When Ti-substituted Pca2₁ ZrO2, 12.5% of cation sites (stress-free, one quasi-random Zr28Ti4O64 cell, uniform polarization reversal through the tetragonal structure) is calculated with r2SCAN+rVV10 (remark: this method missed its lab check; real films switch at far lower fields), the E_c (intrinsic, max. path slope, forward) is 9.3 MV/cm and the backward-switching intrinsic E_c, from the steepest gradient of the energy–polarization path is 10.5 MV/cm.

When polar orthorhombic ZrO2 containing Si on 3.12% of cation sites and uncompensated V_O on 3.12% of O sites (stress-free, one quasi-random Zr31SiO62 cell, uniform polarization reversal through the tetragonal structure) is calculated with PBEsol (remark: the same calculation in r2SCAN+rVV10 missed its lab check; real films switch at far lower fields), the E_c (intrinsic, max. path slope, forward) is 9.2 MV/cm and the backward-switching intrinsic E_c, from the steepest gradient of the energy–polarization path is 7.3 MV/cm.

We ran PBEsol on Lu- and Ta-codoped o-Hf0.5Zr0.5O2 (Pca2₁), Lu at 12.5% and Ta at 12.5% of the cation sublattice (stress-free, one quasi-random Hf12Zr12Lu4Ta4O64 cell, uniform polarization reversal with oxygen crossing the cation planes, through Pbcm) (remark: the same calculation in r2SCAN+rVV10 missed its lab check; real films switch at far lower fields) and found that its E_c (intrinsic, max. path slope, forward) is 17.0 MV/cm and its backward-switching intrinsic E_c, from the steepest gradient of the energy–polarization path is 17.8 MV/cm.

We ran LDA on Ca/Ta co-substituted wurtzite AlN with cation-site fractions of 8.33% Ca and 4.17% Ta (stress-free, one quasi-random Al42Ca4Ta2N48 cell, uniform polarization reversal through the layered hexagonal structure) (remark: the same calculation in r2SCAN+rVV10 missed its lab check; real films switch at far lower fields) and found that its E_c (intrinsic, max. path slope, forward) is 20.8 MV/cm and its backward-switching intrinsic E_c, from the steepest gradient of the energy–polarization path is 21.1 MV/cm.

When Ca/Ge co-substituted wurtzite GaN with cation-site fractions of 16.7% Ca and 16.7% Ge (stress-free, one quasi-random Ga32Ca8Ge8N48 cell, uniform polarization reversal through the layered hexagonal structure) is calculated with PBEsol (remark: the same calculation in r2SCAN+rVV10 missed its lab check; real films switch at far lower fields), the E_c (intrinsic, max. path slope, forward) is 36.2 MV/cm and the backward-switching intrinsic E_c, from the steepest gradient of the energy–polarization path is 37.0 MV/cm.

When Ce-substituted Pca2₁ Hf0.5Zr0.5O2, 6.25% of cation sites ((111) film at +2% biaxial strain, one quasi-random Hf15Zr15Ce2O64 cell, uniform polarization reversal with oxygen crossing the cation planes, through Pbcm) is calculated with LDA (remark: the same calculation in r2SCAN+rVV10 missed its lab check; real films switch at far lower fields), the E_c (intrinsic, max. path slope, forward) is 16.9 MV/cm and the backward-switching intrinsic E_c, from the steepest gradient of the energy–polarization path is 17.8 MV/cm.

We ran LDA on La,Ti-codoped polar orthorhombic (Pca2_1) HfO2 with La on 12.5% and Ti on 6.25% of the cation sites and compensating vacancies on 3.12% of the O sites (stress-free, one quasi-random Hf26La4Ti2O62 cell, uniform polarization reversal with the polar and spacer layers swapping roles) (remark: the same calculation in r2SCAN+rVV10 missed its lab check; the polar phase is strongly distorted; probably an upper bound; real films switch at far lower fields) and found that its E_c (intrinsic, max. path slope, forward) is 7.7 MV/cm and its backward-switching intrinsic E_c, from the steepest gradient of the energy–polarization path is 3.2 MV/cm.

When Si-substituted Pca2₁ HfO2, 6.25% of cation sites ((001) film at -3% biaxial strain, one quasi-random Hf30Si2O64 cell, uniform polarization reversal with the polar and spacer layers swapping roles) is calculated with LDA (remark: the same calculation in r2SCAN+rVV10 missed its lab check; real films switch at far lower fields), the E_c (intrinsic, max. path slope, forward) is 18.4 MV/cm and the backward-switching intrinsic E_c, from the steepest gradient of the energy–polarization path is 18.2 MV/cm.

We ran r2SCAN on layer-ordered wurtzite AlN with In on 8.33% of cation sites, all in every second (0001) cation layer (stress-free, Al44In4N48 cell, uniform polarization reversal through the layered hexagonal structure) (remark: the same calculation in r2SCAN+rVV10 missed its lab check; real films switch at far lower fields) and found that its E_c (intrinsic, max. path slope, forward) is 35.9 MV/cm and its backward-switching intrinsic E_c, from the steepest gradient of the energy–polarization path is 36.0 MV/cm.

When O-deficient orthorhombic Pca2_1 HfO2 with uncompensated vacancies on 3.12% of the O sites ((001) film at 0% biaxial strain, Hf32O62 cell, uniform polarization reversal through the tetragonal structure) is calculated with LDA (remark: the same calculation in r2SCAN+rVV10 missed its lab check; real films switch at far lower fields), the E_c (intrinsic, max. path slope, forward) is 18.9 MV/cm and the backward-switching intrinsic E_c, from the steepest gradient of the energy–polarization path is 18.5 MV/cm.

We ran r2SCAN+rVV10 on polar orthorhombic (Pca21) ZrO2 with Lu on 6.25% of the cation sites and compensating vacancies on 1.56% of the O sites (stress-free, one quasi-random Zr30Lu2O63 cell, uniform polarization reversal with oxygen crossing the cation planes, through Pbcm) (remark: this method missed its lab check; real films switch at far lower fields) and found that its E_c (intrinsic, max. path slope, forward) is 15.5 MV/cm and its backward-switching intrinsic E_c, from the steepest gradient of the energy–polarization path is 14.3 MV/cm.

We ran r2SCAN on Y,Ti-codoped polar orthorhombic (Pca2_1) ZrO2 with Y on 6.25% and Ti on 3.12% of the cation sites and compensating vacancies on 1.56% of the O sites (stress-free, one quasi-random Zr29Y2TiO63 cell, uniform polarization reversal through the tetragonal structure) (remark: the same calculation in r2SCAN+rVV10 missed its lab check; real films switch at far lower fields) and found that its E_c (intrinsic, max. path slope, forward) is 6.9 MV/cm and its backward-switching intrinsic E_c, from the steepest gradient of the energy–polarization path is 6.4 MV/cm.